Computed values

[revPBE] Ruddlesden-Popper Sr3Mo2O7: enthalpy of formation = -2.44 eV atom⁻¹
[r²SCAN] trigonal TiTa5C6 (P-3m1): enthalpy of formation = -0.79 eV atom⁻¹
[r²SCAN] Hf3TaTi2N6 (C2/m): enthalpy of formation = -1.81 eV atom⁻¹
[GGA-PBE] hexagonal Ni2In (P63/mmc): enthalpy of formation = -0.03 eV atom⁻¹